r2SCAN on r2SCAN+rVV10 geometries run on isolated slab of 6 cation layers cleaved from bulk rutile SnO2 (P42/mnm) along the (110) plane, 2×1 cell, bare, 1 Ti_Sn per 43 Å² cell, dopants in the middle layers (remark: not checked against measurements) finished: solution energy (taking up rutile TiO2 and giving off rutile SnO2) = 0.323 eV per Ti, abs. change in face-to-face E_vac offset (doped vs. undoped) = 0.11 eV
harmonic transition-state theory on optB88-vdW//rev-vdW-DF2 run on reaction Co(EtCp)2* → Co(cyclo[C(CHCH3)CHCHCHCH])(EtCp)* + H* on Si-terminated CoSi2(111) precovered with 8.1 H per nm², A = 1.49 nm² (remark: the same calculation in rev-vdW-DF2 missed its lab check on clean surfaces' barriers; the layer has a lower arrangement that the search missed; may be too fast, as any rise to the separated fragments isn't counted) finished: log10(kf/s⁻¹) at 200 °C = 1.3, log10(kf/s⁻¹) at 300 °C = 3.4, log10(kf/s⁻¹) at 400 °C = 4.8
r2SCAN with HSE06 band edges run on A-type lanthanum oxide, Pd interstitial, under the most favourable growth conditions for the dopant, Δμ_Pd = 0 eV relative to the elemental phase (remark: a lower state may be missing; not checked against measurements) finished: ΔEf(q = -1) with the Fermi energy at the VBM = 7.86 eV, ΔEf(q = -2) with the Fermi energy at the VBM = 11.74 eV
r2SCAN run on cubic tungsten (W) (Pm-3n, no. 223), Li interstitial migration (remark: not checked against measurements; activation energies built on it missed their lab check) finished: migration barrier in all three dimensions = 0.26 eV
RPBE//rev-vdW-DF2 run on elementary reaction Ta(NH2)I3* + H* → Ta(NH2)I2* + HI* on ε-TaN(10-11) with N termination (remark: the path's real top is probably higher; only an estimate, as no saddle converged) finished: barrier height from the separately adsorbed reactants = 1.94 eV
r2SCAN+rVV10 run on polar orthorhombic (Pca21) HfO2 with Y on 6.25% of the cation sites and compensating vacancies on 1.56% of the O sites, (001) film at -2% biaxial strain, one quasi-random Hf30Y2O63 cell, uniform polarization reversal through the tetragonal structure (remark: not checked against measurements) finished: activation barrier for ferroelectric switching = 62.5 meV per formula unit, ΔE between final and initial polarization states, E_final − E_initial, with dopants kept on their original sites = 20.8 meV per formula unit, Ps = ΔP/2 along the c axis = 54.4 μC cm⁻²
ωB97X-D3(BJ) run on gaseous Sc(OEt)3⁺, doublet, cation of: triethoxoscandium finished: net Hirshfeld charge on the Sc atom = 0.90 e, least positive Hirshfeld charge on one ethoxo ligand = -0.14 e, most positive Hirshfeld charge on one ethoxo ligand = 0.37 e, Hirshfeld atomic spin population of scandium = 0.01, lowest Hirshfeld spin population on one ethoxo ligand = 0.01, highest Hirshfeld spin population on one ethoxo ligand = 0.96
r2SCAN with half a core hole run on In-Ga-Zn oxide (amorphous, 1:4:1 metal atomic ratio), O atom (neighbours Ga at 1.82 Å (which has 4 O), Ga at 1.87 Å (5 O), Ga at 2.03 Å (5 O); 2.81 Å from the defect) at an O vacancy (charge 0; the missing O was bonded to 1 In and 2 Ga; nearest metals Ga at 1.8 Å, In at 1.8 Å, Ga at 2.6 Å, Ga at 3.3 Å and Ga at 3.3 Å), broadening = 1 eV, energy calibrated to expt. ZnO peak (remark: such values missed their lab check; a learned potential made the glass) finished: O K-edge absorption onset at a cross section of 0.25 Mb = 532.68 eV, centroid energy of the O K-edge absorption spectrum between 528 and 548 eV = 539.28 eV, 1st peak energy in O K-XANES (of 4 peaks) = 535.4 eV, energy of the 2nd of 4 peaks in the O K-edge XANES = 538.2 eV, O K-edge photoabsorption peak location (no. 3 of 4) = 541.1 eV, O K-edge XAS peak position (4th of 4 peaks) = 545.5 eV